Simulation summary

Mn2Co3Tl (Cmmm, No. 65)
functional: r²SCAN
lowest Γ-point phonon frequency excluding acoustic modes (imaginary reported as negative): 63.92 cm⁻¹

Pt4GeSi (P4/mmm, No. 123)
functional: HSE
C33: 265.5 GPa
C44: 60.79 GPa
Poisson's ratio (Hill): 0.347
isotropic aggregate VP: 4.492 km s⁻¹
aggregate shear-wave velocity VS: 2.172 km s⁻¹
Debye temperature from elastic constants: 288.8 K

Na2SiSeO6 (R3), +2.25% biaxial strain in the (11-20) plane
functional: r2SCAN+D4
total (electronic + ionic) dielectric constant: 7.9

SrCo3Ga2 (P6/mmm, No. 191)
functional: PET-OMat-S (machine-learned potential)
lowest Γ-point phonon frequency excluding acoustic modes (imaginary reported as negative): 54.28 cm⁻¹

TiWInC (P63mc, No. 186)
functional: PET-OMat-S (machine-learned potential)
remark: without LO-TO splitting
highest Γ-point phonon frequency: 667 cm⁻¹

Al2In2PAsSb2 (Cm, No. 8), uniaxially strained by -1.5% along [100]
functional: MACE-MPA-0 (machine-learned potential)
lowest Γ-point phonon frequency excluding acoustic modes (imaginary reported as negative): 40.58 cm⁻¹

Mo3Ge (P4/mmm, No. 123)
functional: r²SCAN
E_f: 0.13 eV atom⁻¹
experiment: Mo3Ge (Pm-3n): formation enthalpy -21 kJ/mol

CsNaCdS2 (I-4m2, No. 119)
functional: SCAN+rVV10
electron effective mass: 0.27 m_0